First-principles data

According to LDA, the Ni-Cu-Al compound NiCuAl2 (P4/mmm) has a density of states within about 0.4 eV of the Fermi level of 0.225 states/eV per atom. At the r2SCAN level, Zr2TiMoSi8 (P2) shows a density of states within about 0.4 eV of the Fermi level of 0.309 states/eV per atom. At the vdW-DF-cx level, P on the N site in delta′-dititanium nitride (I41/amd) (1 in every 10 substituted) shows a density of states within about 0.4 eV of the Fermi level of 0.541 states/eV per atom. At the PBE level, Cu on the Ni site in LaIrNiAs2 (lanthanum iridium nickel arsenide) (Cmme) (1 in every 6 substituted) shows a density of states within about 0.4 eV of the Fermi level of 0.495 states/eV per atom. At the PBE+D3(BJ) level, Sb substituting for Se (site 7 of 7) in Nb2W2SSe7 (Pm) (7.14% Sb) shows a density of states within about 0.4 eV of the Fermi level of 0.364 states/eV per atom. At the PBEsol level, the Sc-Cd-Sn compound ScCdSn (P-62m) shows a density of states within about 0.4 eV of the Fermi level of 0.763 states/eV per atom. At the PBE level, a neutral Sr vacancy in SrCu4As2 (R-3m) (28-atom cell) shows a density of states within about 0.4 eV of the Fermi level of 0.242 states/eV per atom. At the rSCAN level, Ge1 Si2 Sn1 (P3m1) (remark: doubtful) shows a density of states within about 0.4 eV of the Fermi level of 0.054 states/eV per atom. According to PBEsol, C2 Hf1 N3 Zr4 (Cm) has a density of states within about 0.4 eV of the Fermi level of 0.259 states/eV per atom. According to LDA, the Cu-Au-Sn compound CuAuSn (I4/mmm) has a density of states within about 0.4 eV of the Fermi level of 0.293 states/eV per atom. According to PBE, V substituting for Cr in CrC (Fm-3m) (1 in 16) has a density of states within about 0.4 eV of the Fermi level of 0.828 states/eV per atom, a spin polarisation near the Fermi level of 44.17 %, a net spin moment of the cell of 20.41 μB and a largest spin moment on one atom of 1.311 μB. At the r2SCAN level, the neutral Mo vacancy in MoRuN2 (molybdenum ruthenium nitride) (P63/mmc) (supercell of 32 atoms) shows a density of states within about 0.4 eV of the Fermi level of 0.671 states/eV per atom.